DFT (PBEsol) predicts that a suspended 1.48 nm diameter [100]-oriented nanowire of platinum (space group Fm-3m) (45-atom repeat unit) has a share of the bulk's bonds lost in the ideal cut (bonds of up to 3.32 Å) of 19 % and a share of undercoordinated atoms in the ideal cut of 53 %.
DFT (r2SCAN) predicts that a suspended 0.96 nm diameter [111]-oriented nanowire of ruthenium monoaluminide (space group Pm-3m) (28 atoms per unit cell, composition Al14Ru14) has a share of the bulk's bonds lost in the ideal cut (bonds of up to 3.1 Å) of 27 % and a share of undercoordinated atoms in the ideal cut of 71 %.
DFT (r2SCAN) gives a suspended 1.15 nm diameter [110]-oriented nanowire of copper (space group Fm-3m) (23-atom repeat unit) a share of the bulk's bonds lost in the ideal cut (bonds of up to 3.03 Å) of 20 % and a share of undercoordinated atoms in the ideal cut of 61 %.
DFT (r2SCAN) predicts that a suspended 1.52 nm diameter [100]-oriented nanowire of columbium (space group Im-3m) (33-atom repeat unit) has a share of the bulk's bonds lost in the ideal cut (bonds of up to 3.45 Å) of 19 % and a share of undercoordinated atoms in the ideal cut of 61 %.
DFT (r2SCAN) gives a suspended 1.65 nm diameter [110]-oriented nanowire of tungsten silicide (space group I4/mmm) (72 atoms per unit cell, composition W24Si48) a share of the bulk's bonds lost in the ideal cut (bonds of up to 3.13 Å) of 16 % and a share of undercoordinated atoms in the ideal cut of 53 %.
DFT (r2SCAN) gives a suspended 1.04 nm diameter [110]-oriented nanowire of molybdenum (space group Im-3m) (24-atom repeat unit) a share of the bulk's bonds lost in the ideal cut (bonds of up to 3.28 Å) of 27 % and a share of undercoordinated atoms in the ideal cut of 75 %.
DFT (r2SCAN) gives a free-standing 0.95 nm diameter [110] nanowire of Al3Sc (space group Pm-3m) (24 atoms per repeat, as Al18Sc6) a share of the bulk's bonds lost in the ideal cut (bonds of up to 3.47 Å) of 28 % and a share of undercoordinated atoms in the ideal cut of 75 %.
DFT (r2SCAN) gives a suspended 1 nm diameter [001]-oriented nanowire of titanium disilicide (space group Fddd) (axes chosen so that a < b < c, 48-atom Ti16Si32 repeat unit) a share of the bulk's bonds lost in the ideal cut (bonds of up to 3.06 Å) of 27 % and a share of undercoordinated atoms in the ideal cut of 75 %.
DFT (PBEsol) gives a suspended 0.73 nm diameter [100]-oriented nanowire of cobalt metal (space group Fm-3m) (14-atom repeat unit) a share of the bulk's bonds lost in the ideal cut (bonds of up to 2.94 Å) of 33 % and a share of undercoordinated atoms in the ideal cut of 86 %.
DFT (r2SCAN) gives a suspended 0.76 nm diameter [001]-oriented nanowire of platinum monosilicide (space group Pnma) (18 atoms per unit cell, composition Pt9Si9) a share of the bulk's bonds lost in the ideal cut (bonds of up to 2.9 Å) of 36 % and a share of undercoordinated atoms in the ideal cut of 89 %.
DFT (r2SCAN) gives a suspended 1.33 nm diameter [111]-oriented nanowire of rhodium aluminide (space group Pm-3m) (54 atoms per unit cell, composition Al27Rh27) a share of the bulk's bonds lost in the ideal cut (bonds of up to 3.09 Å) of 19 % and a share of undercoordinated atoms in the ideal cut of 56 %.
DFT (r2SCAN) gives a free-standing 0.75 nm diameter [2-1-10] nanowire of TaN (space group P-6m2) (12 atoms per repeat, as Ta6N6) a share of the bulk's bonds lost in the ideal cut (bonds of up to 2.67 Å) of 31 % and a share of undercoordinated atoms in the ideal cut of 75 %.